Calculations on Mg4Se3S in #221 (+1.2% [001]/[110] shear strain) with rev-vdW-DF2 yield a strain-induced change in total energy of 0.422 meV per atom and a shear stress component of 0.569 GPa. Calculations on Ru3Ir in #164 (-1% isotropic strain within the (11-20) plane) with PET-OMat-S (machine-learned potential) yield a strain-induced change in total energy of 5.529 meV per atom and a mean in-plane normal stress in the tension-positive convention of -6.426 GPa.